formula & symmetry & theory & remark & formation energy [eV/atom] & experimental value \\
\hline
Hf-Rh-Ni-Ga compound Hf3Rh2NiGa3 & P-62m, No. 189 & HSE06 hybrid DFT & doubtful: it includes the strain energy of another functional's geometry & -0.91 & - \\
Cr-Rh-Co compound CrRh2Co & I4/mmm, No. 139 & PET-OMat-S (machine-learned potential) & - & -0.03 & - \\
Ti4CN3 & P2/c, No. 13 & r2SCAN meta-GGA & - & -1.76 & - \\
LiNbO3-type MgTiO3 & R3c, No. 161 & HSE06 hybrid DFT & - & -3.08 & MgTiO3 (geikielite, rhombohedral, R-3): formation enthalpy = -1573 kJ/mol, or -3.2601 eV/atom (298 K) \\
Zr-Ir-Zn compound ZrIr2Zn & Fm-3m, No. 225 & DFT (PBEsol) & - & -0.63 & - \\
CsRbVF2Br4 & I-4m2 & r2SCAN meta-GGA & - & -2.17 & - \\
Ta4Se3S3 & Pm & r2SCAN meta-GGA & - & -1.00 & - \\
RuPtNi2 & P4/mmm & r2SCAN meta-GGA & - & 0.03 & - \\
ordered SrCuSb0.75As0.25 & I4mm, No. 107 & r2SCAN meta-GGA & - & -0.75 & - \\
ordered Hf0.5Zr0.5VS4 & C2/m, No. 12 & r2SCAN+D3(BJ) & - & -1.42 & - \\
calcium scandium antimonide CaScSb & I4/mmm, No. 139 & DFT (PBEsol) & - & -0.86 & - \\
ZnIn2Se4 & P3m1 & r2SCAN+D3(BJ) & - & -0.68 & - \\
tantalum iron boride TaFeB4 & P6/mmm, No. 191 & PET-OMat-S (machine-learned potential) & - & -0.38 & - \\
K4ZnCdPbSn & Cm, No. 8 & PBEsol+D3 & doubtful: it includes the strain energy of another functional's geometry & -0.15 & - \\
Ca2Al2O5 & Ima2 & N12 & doubtful: it includes the strain energy of another functional's geometry & -3.00 & Ca2Al2O5 (phase not stated): formation enthalpy = -707 kcal/mol (298 K) \\
Cs5HF4 & I4/m, No. 87 & PET-MAD-S 1.6 (machine-learned potential) & - & -2.35 & - \\